Computed values

formula & space group & system & functional & mean atomic volume [Å3/atom] \\
\hline
Nb$_4$Ir$_3$Rh & Pmmm, no. 47 & - & r2SCAN+rVV10 & 16 \\
Pd2AuTl & P42/mmc & at 2 GPa & MACE-MPA-0 (machine-learned potential) & 18 \\